Simulation summary

PBEsol gives Se substituting for Br in CsBeBr3 (space group R3m) (1 in 27) a calculated widest band gap in the vicinity of the Fermi level of 3.202 eV and a calculated electronic gap between occupied and empty levels of 0.322 eV.